{"formula": "triclinic Li6Nb2O7", "sg": "P-1", "case": "(212) facet, outermost layer Li, subsurface LiNbO, from the bulk band edges", "xc": "HSE", "ionization potential [eV]": 3.09}
{"formula": "MgHgS2", "sg": "P3m1", "case": "(11-20) surface, ending in MgHgS2 over MgHgS2, from the bulk band edges", "xc": "r²SCAN", "ionization potential [eV]": 5.91}
{"formula": "LiBa2Cu3O6", "sg": "Fmmm", "case": "(001) surface, ending in 2 O over Li, from the bulk band edges", "xc": "r²SCAN", "remark": "The ionisation energy lies outside the usual range, so it may be wrong", "ionization potential [eV]": 5.23}
{"formula": "tetragonal CuAuAl2Te4", "sg": "I-4", "case": "(102) facet, outermost layer Te, subsurface CuAuAl2Te3, from the bulk band edges", "xc": "HSE", "ionization potential [eV]": 5.36}
{"formula": "SrZr4(AsO4)6", "sg": "R-3", "case": "(01-12) surface, ending in As over O, from the bulk band edges", "xc": "r²SCAN", "ionization potential [eV]": 7.62}
{"formula": "YAgSn2Se4", "sg": "P2/m", "case": "(100) surface, ending in half a plane of AgSn over 2 Se, from the bulk band edges", "xc": "HSE", "ionization potential [eV]": 4.04}
{"formula": "tetragonal Ti2Pt2AlSb", "sg": "I-42d", "case": "(001) facet, outermost layer 2 Pt, subsurface Ti2AlSb, from the bulk band edges", "xc": "r²SCAN", "ionization potential [eV]": 5.08}
{"formula": "triclinic BaGa2SiS6", "sg": "P1", "case": "(010) facet, outermost layer S, subsurface Ga, from the bulk band edges", "xc": "HSE", "ionization potential [eV]": 7.72}